DFT results

| formula | space group | system | functional | remark | result |
|---|---|---|---|---|---|
| Nb2Si3C5 | Cm | neutral Si vacancy (site 2 of 2), 30-atom cell | r2SCAN meta-GGA | - | average DOS within approximately ±0.4 eV of the Fermi level 0.302 states/eV per atom |
| rock-salt aluminum arsenide | Fm-3m | neutral As-on-Al antisite defect, 54-atom supercell | vdW-DF-cx | doubtful | average DOS within approximately ±0.4 eV of the Fermi level 0.326 states/eV per atom |
| trigonal TaNbC | P3m1 | - | r2SCAN meta-GGA | - | average DOS within approximately ±0.4 eV of the Fermi level 0.307 states/eV per atom |
| Si2CGe | R3m | - | DFT-LDA | - | average DOS within approximately ±0.4 eV of the Fermi level 0.111 states/eV per atom |
| tetragonal chromium nitride | I4/mmm | substitutional O on the N site, 1 of 16 replaced | DFT (PBE) | doubtful | average DOS within approximately ±0.4 eV of the Fermi level 0.466 states/eV per atom |
| cubic ordered SnAs0.75P0.25 | Pm-3m | substitutional Sb on the Sn site (next to 6 As), 1 of 16 replaced | DFT-LDA | - | average DOS within approximately ±0.4 eV of the Fermi level 0.345 states/eV per atom |
| tetragonal YRh2Si2 | I4/mmm | substitutional Pt on the Rh site, 1 of 10 replaced | DFT (PBEsol) | - | average DOS within approximately ±0.4 eV of the Fermi level 0.433 states/eV per atom |
| tetragonal titanium nitride | I4/mmm | - | optB88-vdW | - | average DOS within approximately ±0.4 eV of the Fermi level 0.409 states/eV per atom |
| orthorhombic TeSe3 | Cmmm | - | DFT (PBEsol) | - | average DOS within approximately ±0.4 eV of the Fermi level 0.546 states/eV per atom |
| monoclinic Si11C | Cm | neutral O at an interstitial site, 36-atom supercell | DFT (PBEsol) | - | average DOS within approximately ±0.4 eV of the Fermi level 0.099 states/eV per atom |
| rutile vanadium dioxide | - | substitutional W on the vanadium site, 1 of 8 replaced | LAK | - | average DOS within approximately ±0.4 eV of the Fermi level 0.301 states/eV per atom; spin polarization P close to the Fermi level 99.79 %; total magnetic moment per cell 9 μB; largest local magnetic moment (spin contribution) 1.429 μB |
| monoclinic ordered PtS0.5SeTe0.5 | Pm | - | r2SCAN meta-GGA | - | average DOS within approximately ±0.4 eV of the Fermi level 0.237 states/eV per atom |